HSE06 gives Co2HfSi2 in Fmmm a calculated band gap of 0.00 eV.
DD-RSH-CAM predicts that AsClS in P21/m has a calculated band gap of 2.21 eV.
GGA-PBEsol gives Ca2AgSb in Fm-3m a longitudinal speed of sound in a polycrystal of 4.069 km/s, a transverse speed of sound in a polycrystal of 2.356 km/s and an elastic Debye temperature of 264.1 K.
HSE06 predicts that Nb5Ta2 in I4/mmm (remark: without LO-TO splitting) has a highest zone-center phonon of 217 cm-1.
PET-OMat-S (machine-learned potential) gives MgTaRh2 in I4/mmm a shear modulus (Hill average) of 66.79 GPa, a Young's modulus (Hill average) of 178.8 GPa, an elastic constant C11 of 256.6 GPa, an elastic constant C12 of 127.8 GPa, an elastic constant C13 of 164.5 GPa and an elastic constant C33 of 235.9 GPa.
PBEsol+D3 predicts that chalcopyrite As2CdSi in I-42d (under +1.5% shear between [110] and [001]) has an energy relative to the unstrained cell of 0.745 meV/atom and a shear stress of 0.690 GPa.
HSE06 gives F6In2MoNa in Fm-3m a density of 4.670 g/cm³, a mean distance to the nearest neighbour of 2.282 Å, a lattice constant a of 8.698 Å and a mean distance from the In site to its 12 nearest neighbours of 3.077 Å.
r²SCAN gives Al6CuTi in Cmmm a density of 3.655 g/cm³, a mean distance to the nearest neighbour of 2.758 Å, a lattice constant a of 5.547 Å, a lattice constant b of 16.22 Å, a lattice constant c of 2.761 Å and a mean distance from the Ti site to its 12 nearest neighbours of 2.761 Å.
HSE06 gives Nb3Ni2 in I4/mmm a formation energy of -0.08 eV/atom.
GGA-PBEsol gives Au2F8LiNa in C2/m a shear modulus (Hill average) of 9.31 GPa, a Young's modulus (Hill average) of 25.20 GPa, a highest zone-centre vibration of the computed cell of 596.6 cm⁻¹, a Poisson's ratio (Hill average) of 0.352, a longitudinal speed of sound in a polycrystal of 2.723 km/s and a transverse speed of sound in a polycrystal of 1.300 km/s.
HSE06 predicts that In3GaAlSb5 in R3m has a calculated band gap of 0.34 eV.
PET-MAD-S 1.6 (machine-learned potential) gives Al4As3P in Pmm2 (-1.5% uniaxial deformation along [001]) an energy relative to the unstrained cell of 1.161 meV/atom and a uniaxial stress, positive in tension of -1.089 GPa.